Computed values

1. Ir1 O12 Y6 (R-3): r2SCAN shifted to the HSE06 gap calculated absorption edge offset above Eg 0.12 eV, optical absorption edge at 10 μm⁻¹ (direct transitions only) 2.43 eV, coefficient of direct absorption for 589 nm light 0.00 per μm, limiting efficiency of a 0.5-micrometre-thick solar cell based on the direct absorption spectrum 15.6 %